SrCaAgBi (space group F-43m), neutral Bi-on-Sr antisite, 32-atom cell, from the pure elements
functional: DFT (PBEsol)
energy of formation: 2.18 eV

InCdTiCl6 (space group P312)
functional: PET-OMat-S (machine-learned potential)
volume: 30.0 A^3/atom